| Formula | Symmetry | System | Method | Remark | Result |
|---|---|---|---|---|---|
| α-cristobalite SiO$_2$(101) with a single-silanol density of 4.9 nm⁻² | - | band of the symmetric C-H stretch of CH3 bonded to Si (2 modes per cell) at the reacting site after the step O-H* + SiMe2(NMe2)2 → O-SiMe2(NMe2)* + HNMe2, 1.6 nm² cell | rev-vdW-DF2 | the product may have lower forms | bond length averaged over the stretching bonds 1.103 angstrom |
| single Pt adatom on the bare Ti termination of TiN(111) | - | - | transition-state theory on rev-vdW-DF2 | the same calculation in r2SCAN+rVV10 missed its lab check on barriers; the program warned about an electronic state | site-to-site jump frequency per path along the easiest direction at 25 °C 6.4e+07 s⁻¹; site-to-site jump frequency per path along the easiest direction at 100 °C 4.8e+08 s⁻¹; site-to-site jump frequency per path along the easiest direction at 250 °C 4.8e+09 s⁻¹; site-to-site jump frequency per path along the easiest direction at 400 °C 1.7e+10 s⁻¹ |
| gas-phase insertion reaction of SiH$_2$ with ZnCl$_2$ giving Zn(SiH$_2$Cl)Cl | - | - | ωB97X-D3(BJ) | - | Zn···Cl distance for the cleaved bond in the product 3.57 angstrom; Mayer's bond order for the ruptured zinc-chlorine bond in the reaction product 0.04; length of the newly formed Zn–Si bond in the product 2.34 angstrom; Mayer bond order of the new Zn-Si bond in the product 0.94; length of the newly formed Si–Cl bond in the product 2.07 angstrom; Mayer bond order of the new Si-Cl bond in the product 1.10 |
| cubic SiGe | F$\bar{4}$3m, cubic | Si primary knock-on atom (PKA), bonded to 4 Ge, 144-atom cell at 0 K, kicked about 3° off [111], 3° from pointing at a bonded neighbour, on a line that passes 0.1 Å from the Ge atom 2.4 Å ahead, one trajectory after a recoil of 15.7 eV | r2SCAN molecular dynamics | - | potential energy relative to the perfect crystal at 37.57 fs 4.02 eV; potential energy relative to the perfect crystal at 55.49 fs 7.00 eV; potential energy relative to the perfect crystal at 84.36 fs 11.67 eV; potential energy relative to the perfect crystal at 123.77 fs 13.22 eV; potential energy relative to the perfect crystal at 185.4 fs 10.74 eV; potential energy relative to the perfect crystal at 278.72 fs 11.09 eV |